Calculations on orthorhombic BaNi$_{2}$P$_{4}$ with r²SCAN+SOC yield a density of electronic states g(E) within roughly 0.2 eV on either side of the Fermi level of 0.297 states/eV per atom.
Calculations on ordered Sn$_{0.25}$Si$_{0.375}$Ge$_{0.375}$ [Pm] (uniaxial strain ε = -1% along [001]) with r²SCAN yield a lattice parameter along the a axis of 6.771 angstrom, a lattice constant b of 4.090 angstrom, a cell length c of 7.010 angstrom, a volumetric mass density of 4.615 g/cc, an avg. NN distance r$_{NN}$ of 2.440 angstrom and a shortest center-to-vertex distance in the Ge coordination polyhedron of 2.374 angstrom.
With r²SCAN0, we obtain for SrMo$_{2}$O$_{4}$ [I4$_{1}$/amd] a magnetization M of 0.0 μB per atom.
With PBEsol, we obtain for NbMoV$_{2}$C$_{2}$ [P4mm] a density of electronic states g(E) within roughly 0.4 eV on either side of the Fermi level of 0.606 states/eV per atom and a highest zone-center phonon frequency of the computed cell of 720.8 cm⁻¹.
Calculations on ordered Ga$_{0.4}$Al$_{0.6}$P$_{0.6}$As$_{0.4}$ [R3m] (+1% biaxial strain in (0001), no Poisson relaxation) with PBEsol (remark: doubtful) yield a low-frequency dielectric constant of 12.
With r²SCAN, we obtain for ordered GeS$_{0.25}$Te$_{0.75}$ [C2/m] (remark: doubtful: the gap is so narrow that the bands may be inverted) a harmonic average of the effective mass of holes over crystal directions of 0.078 mₑ.
Calculations on Tl$_{2}$SnSTe$_{2}$ [P3m1] with LDA yield a density of electronic states g(E) within roughly 0.2 eV on either side of the Fermi level of 0.662 states/eV per atom.
With r²SCAN, we obtain for SnSi6C7 [I-4m2] a softest optical mode frequency at q = 0 (negative if unstable) of 121.7 cm⁻¹, a mean κ$_{lat}$ (T = 300 K) of 171.4 W/m·K, a lattice thermal conductivity κ$_{⊥}$ (normal to c) at 300 K of 222.6 W/m·K and a mean κ$_{lat}$ of the monoisotopic crystal at T = 300 K of 207.9 W/m·K.
With r²SCAN, we obtain for Al$_{2}$B$_{3}$P$_{4}$Sb [R3m] (with the lattice vectors of Al$_{2}$B$_{3}$P$_{4}$As) (remark: without LO-TO splitting) a maximum zone-center phonon frequency (no LO-TO splitting) of 802 cm⁻¹.
Calculations on SrCu$_{4}$In [F-43m] (with the lattice vectors of CaCu$_{4}$In) with r²SCAN yield an avg. NN distance r$_{NN}$ of 2.666 angstrom and a mean Sr-site bond distance (CN = 16) of 3.015 angstrom.
With r²SCAN+D3(BJ), we obtain for 2H-SnS2 [P-3m1] (+3% shear strain between [11-20] and [1-100]) a total energy per atom referenced to zero strain of 3.244 meV atom⁻¹ and a τ of 1.508 GPa.
With rVV10, we obtain for ordered Ca$_{0.5}$Sr$_{0.5}$S$_{0.5}$Te$_{0.5}$ [R3m] an electron effective mass m* of 0.40 mₑ.
Calculations on CaAlAsO [P6$_{3}$mc] with LDA yield a harmonic average of the effective mass of holes over crystal directions of 0.319 mₑ.
Calculations on Hf$_{2}$CN [I4$_{1}$/amd] with r²SCAN yield a lattice parameter along the a axis of 4.576 angstrom, a cell length c of 9.208 angstrom, a volumetric mass density of 13.20 g/cc and an avg. NN distance r$_{NN}$ of 2.275 angstrom.
Calculations on ZrPtCuSn [F-43m] with PBEsol yield a C44 of 59.85 GPa and a ν$_{H}$ of 0.408.
Calculations on ZrIrBi [F-43m] with r²SCAN+D3(BJ)+SOC yield a calculated E$_{g}$ (direct) of 0.536 eV.